Task: estimate the DFT-r2SCAN result for InGa2PAs2 (Cm).
Answer: directionally averaged hole effective mass (harmonic mean) 0.133 m_e, G$_{VRH}$ 42.46 GPa, E$_{Hill}$ 106.2 GPa, Poisson's ratio (Hill) 0.251 and empirically estimated Vickers hardness 6.412 GPa